Simulation summary

compound & space group & case & theory & remark & result \\
\hline
As2STe2 & - & 2D form & PBE+D3 & doubtful & EA 5.2 eV \\
Pb4SOSeTe & Pm & - & rev-vdW-DF2 & - & calculated band gap E_g 0.9 eV \\
NaAuCl2 & P4/mmm & - & LDA & - & N(E) within ~0.2 eV of E_F 0.144 states/eV per atom \\
LiZrAu2 & Fm-3m & pressurized to 2 GPa & r²SCAN & - & lattice constant a 6.539 Å; calculated density 11.69 g/cc; average nearest-neighbor distance 2.831 Å; average Au-site bond length (8 nearest neighbors) 2.831 Å \\